[EAM (force field)] Ti3FeCu [Fmmm]: frequency of the lowest Γ-point optical mode (negative values denote imaginary frequencies) = -65.19 1/cm
[PET-OMat-S (machine-learned potential)] ScInAl2N4 [C2/m]: frequency of the lowest Γ-point optical mode (negative values denote imaginary frequencies) = 162.2 1/cm
[PET-OMat-S (machine-learned potential)] Mg4Sn4Te3SSe4 [P1]: frequency of the lowest Γ-point optical mode (negative values denote imaginary frequencies) = 12.55 1/cm
[r2SCAN meta-GGA] Ba3SrTi4O10 [I4/mmm]: frequency of the lowest Γ-point optical mode (negative values denote imaginary frequencies) = -77.36 1/cm
[DFT (PBEsol)] Sr2AuBiO6 [C2/m]: frequency of the lowest Γ-point optical mode (negative values denote imaginary frequencies) = 74.11 1/cm, mean clamped-ion dielectric constant = 5.546, orientationally averaged refractive index in the long-wavelength limit = 2.355
[DFT (PBEsol)] NbB12 [Fm-3m]: frequency of the lowest Γ-point optical mode (negative values denote imaginary frequencies) = 82.83 1/cm
[SevenNet-0 (machine-learned potential)] Fe2PdNi6 [C2/m]: frequency of the lowest Γ-point optical mode (negative values denote imaginary frequencies) = 88.85 1/cm
[SevenNet-0 (machine-learned potential)] Sr2CrF6 [Cmce]: frequency of the lowest Γ-point optical mode (negative values denote imaginary frequencies) = 28.12 1/cm
[HSE06 hybrid DFT] Ti3Pt [Cmcm] (remark: doubtful: it relaxed to a cell whose proportions differ from the given one's by over 8%): frequency of the lowest Γ-point optical mode (negative values denote imaginary frequencies) = 57.31 1/cm
[MACE-MPA-0 (machine-learned potential)] Y2SO6 [I-42m]: frequency of the lowest Γ-point optical mode (negative values denote imaginary frequencies) = 78.09 1/cm
[DFT (PBEsol)] LiCaLuF6 [P3]: frequency of the lowest Γ-point optical mode (negative values denote imaginary frequencies) = 135.5 1/cm
[EAM (force field)] Co4PtNi3 [C2/m]: frequency of the lowest Γ-point optical mode (negative values denote imaginary frequencies) = 69.64 1/cm